r2SCAN+rVV10 run on surface of dried amorphous SiO₂, with exposed Si atoms under strain and 1.4 free OH per square nanometre, surface O atom (bonded to Si, and to C of the adsorbate; 1.9 Å below the adsorbate-free surface's top heavy atom) beside reacted hexafluorobutadiene (inserted into a surface Si-O bond), coverage 0.69 per nm² (remark: one small patch, and a learned potential made the glass; the surface is metastable, as it has a lower form; other products may be lower) finished: internuclear distance of the oxygen-silicon bond = 1.65 Å, d(O–C_ads) = 1.35 Å